Calculations on the reaction Ru(Me-amd)2(CO)2* → Ru(CH3NC(CH3)NCH2)(Me-amd)(CO)2* + H* on Ru(10-15) precovered with 10.6 B per nm² (1.69 nm² cell, Me-amd: N,N'-dimethylacetamidinate) with RPBE//rev-vdW-DF2 (remark: the barrier may be far too high, as the path may not begin at the reactant's lowest pose; the surface itself rearranges; the search may have missed a lower arrangement of the layer; it binds differently on the clean surface) yield a change in transition-state energy from the clean surface, with both energies relative to the gas of 0.90 eV.
Calculations on the fluorine–fluorine complex (F_O–F_O) in alpha-Al2O3 (charge +1, spin 1/2, about C2 symmetry, nucleus: O with 4 Al at 1.86 to 2.03 Å, 1.86 Å from the atom with the most spin, mean of 2 alike) with PBEsol on HSE06 geometries (remark: this charge is never the stable one) yield a ¹⁷O isotropic hyperfine coupling constant of -70.2 MHz, an anisotropic part b of the ¹⁷O hyperfine interaction (A∥ = a_iso + 2b) of -3.90 MHz, a ¹⁷O quadrupolar coupling constant CQ of 2.59 MHz and a Voronoi spin population of the atom of 0.037 electrons.
With r2SCAN ΔSCF on r2SCAN+rVV10 geometries, we obtain for a surface Hf atom (bonded to 6 O, and to Cl of the adsorbate; 1.3 Å below the adsorbate-free surface's top heavy atom; one of 2 alike) beside intact adsorbed MoOCl4 on bare (-111) surface of monoclinic HfO2 (coverage 0.76 per nm²) (remark: its lab check passed, but had no case like this; less sure for a transition metal in a compound) a ΔBE(Hf 4f7/2) vs. the substrate peak of 0.06 eV, an initial-state component of the Hf 4f7/2 binding energy shift with respect to the substrate line of 0.06 eV and a final-state term of ΔEB(Hf 4f7/2) relative to the substrate peak of 0.00 eV.
Calculations on N on O's site near the interface of SiO2 on Si(001) (5.5 Å into the amorphous SiO2 from interface 2, at a site bonded to 2 Si, Fermi level at the VBM of Si, against N2 molecules and O2 molecules) with HSE06 (remark: one site in one model; not checked against measurements) yield a ΔEf, charge state 0 of 5.37 eV and a ΔEf, charge state -1 of 5.44 eV.